Task: estimate the DFT-HSE06 result for a pair made of a sulfur atom occupying an arsenic lattice site and a gallium vacancy defect in CuAu-I ordered InGaAs2 [P-4m2] (chemically ordered alloy, most stable configuration at every charge state) (remark: it may have changed its form; not checked against measurements).
Answer: strain-induced shift in formation energy under -2% in-plane biaxial strain on (001), charge state q = 0 -82 meV

Task: estimate the DFT-HSE06 result for a pair made of a boron atom occupying an aluminum lattice site and an yttrium atom occupying an aluminum lattice site in wurtzite aluminum nitride (lowest-energy structure taken separately for each charge) (remark: it may have changed its form; not checked against measurements).
Answer: strain-induced shift in formation energy under -2% in-plane biaxial strain on (001), charge state q = 0 296 meV